First-principles data

formula; symmetry; case; theory; remark; result
gas-phase dissociative ionization e⁻ + RuCpMe(CO) → RuCpMe + CO⁺ + 2 e⁻; -; -; ωB97M-V//ωB97X-D3(BJ); not checked against measurements; thermochemical threshold energy at 0 K 15.97 eV
OH-terminated amorphous SiO₂ (4.1 OH nm⁻²); -; "reaction C6H4N3* + H2 → benzotriazole + H* at a full inhibitor layer of benzotriazole (bound by benzotriazole + OH* → C6H4N3* + H2O; 2.1 per nm²), supercell area 1.45 nm², p_gas = 10 Pa"; transition-state theory on r2SCAN+rVV10; "this method missed its lab check on layers' densities and losses; one patch of a glass that a learned potential made; the slab has a lower form"; "Arrhenius activation energy of the reaction from the adsorbed state (250 °C) 1.54 eV; log10 of the prefactor of the reaction from the adsorbed state in s⁻¹ (250 °C) 9.4; log10 of the rate constant of the reaction from the adsorbed state in s⁻¹ (250 °C) -5.4; log10 of the reverse rate constant in s⁻¹ (250 °C) 0.1; Arrhenius activation energy of desorption of the gaseous product (250 °C) 0.79 eV; log10 of the prefactor of desorption of the gaseous product in s⁻¹ (250 °C) 17.3"
an N dangling bond (backed by two Ga and one Al) near the interface of Si3N4 on the polar faces of Al0.25Ga0.75N; -; 0.8 Å into the Al0.25Ga0.75N from interface 2, the N face, (000-1), of Al0.25Ga0.75N against Si3N4, total charge 0, reaction: N• + H2 → N-H + H; r2SCAN+rVV10; "one path at one site in one model; the released atom ends up bonded, not free; more than one step, with one saddle converged; not checked against measurements"; "forward barrier 0.34 eV; reverse barrier 0.87 eV"
reaction Ir(acac)3(g) + 15/2 H2(g) → Ir(s) + 6 CO(g) + 9 CH4(g); -; acac: acetylacetonate; r2SCAN+rVV10//rev-vdW-DF2; this method missed its lab check, putting depositions too far uphill; "electronic reaction energy -0.90 eV; reaction free energy with each gas at 1 bar (200 °C) -6.06 eV; reaction free energy with each gas at 1 bar (300 °C) -7.20 eV; reaction free energy with each gas at 1 bar (400 °C) -8.30 eV"
gaseous ZrCl3(O2CH); -; name: trichloro(formato)zirconium; ωB97X-D3(BJ); -; "smallest Cl-Zr-O angle 89 degrees; largest Cl-Zr-O angle 148 degrees; O-Zr-O angle 59 degrees"
CoSi₂; Fm3̄m, no. 225; CaF2-type, (100) biaxial tension, equal in-plane strains, zero out-of-plane normal stress; r2SCAN; -; volume change (at 12% biaxial strain) 14.7 %
W(OH) + F⁺ + 2e⁻ channel in the electron ionization of gas-phase WF(OH); -; -; B2GP-PLYP-D3(BJ)//ωB97X-D3(BJ); "not checked against measurements; a ground state's spin is unsure"; thermochemical threshold energy at 0 K 23.79 eV
nitrided SiO2 on Si(110); -; model's only Si atom bonded to three O and one Si in the Si in a stack; PBEsol on HSE06 geometries; "atoms' shifts narrowly missed their lab check; one small model of the interface; the frozen core made Si's shifts 12% too large in test molecules"; initial-state Si 2p binding-energy shift (relative to the mean line inside the Si) 1.12 eV
gaseous Cu2(iPr-guan)2 in the saturated vapor over solid Cu2(iPr-guan)2; -; molecular crystal, space group C2221, 2 formula units per primitive cell; r2SCAN-D4//rev-vdW-DF2; "the same calculation in rev-vdW-DF2 missed its lab check on differences between like compounds; melting and decomposition are ignored; this method overstates metal-organics' vapor pressures, on average over tenfold"; mole fraction (at the temperature where the vapor pressure is 1 Torr) 1
α-Al2O3; R-3c; In on Al's site, charge +1, spin 1/2, about C1 symmetry, nucleus: Al with 6 O at 1.82 to 2.00 Å, 1.86 Å from the atom with the most spin; HSE06; -; "quadrupole coupling eQVzz/h of ²⁷Al -2.99 MHz; field-gradient asymmetry η 0.71; net spin on the atom (in its Voronoi cell) -0.009 electrons; net s spin on the atom (in its PAW sphere) -0.003 electrons; net p spin on the atom (in its PAW sphere) -0.005 electrons; net d spin on the atom (in its PAW sphere) -0.002 electrons"
GaP; F4̄3m, no. 216; (110) antiphase boundary, after in-plane rigid-body translation from the ideal structure, hole concentration 10×10²⁰ cm⁻³; r2SCAN; -; expansion normal to the fault -0.001 Å
self-trapped holes (peroxide, charge state +2) in amorphous In-Zn-O (In:Zn = 5:1); -; on atoms within a few Å of an O site at the top of the valence band, originally bonded to Zn at 1.94 Å, In at 2.08 Å, In at 2.11 Å, Zn at 2.18 Å; HSE06; "a learned potential made the glass; not checked against measurements, and a related check on crystals missed; one site in one model"; "transition level below conduction band (+2/0) 0.94 eV; transition level above valence band (+2/0) 1.00 eV"
NiCl₂(101̄4) surface with one added formula unit of NiCl₂; -; reaction Ni(PMe3)* + PMe3(g) → Ni(PMe3)2* at the added Ni atom (originally bonded to 4 Cl), cell area 1.44 nm²; HSE06-D3(BJ)//r2SCAN+rVV10; "not checked against measurements; another spin state is close in energy"; reaction energy of the ligand's uptake -1.16 eV
gaseous LaF3; -; name: lanthanum trifluoride; CCSD(T)//ωB97X-D3(BJ); -; "vertical ionization energy 12.98 eV; adiabatic ionization energy 11.95 eV"
isolated Xe⁰–Re⁰ atom pair; -; lowest state found, referenced to the free atoms; scalar-relativistic PBE0; "not checked against measurements; lacks spin-orbit coupling, which matters here"; "interaction energy (3.25 Å apart) 0.194 eV; interaction energy (3.5 Å apart) 0.092 eV; interaction energy (3.75 Å apart) 0.037 eV"
chain-C6(ad) → CCCCC(ad) + C(ad) on ruthenium (101̄5); -; chain-C6: a chain of bare carbon atoms; r2SCAN+rVV10//rev-vdW-DF2; not checked against measurements; reaction energy (each species adsorbed separately) -0.05 eV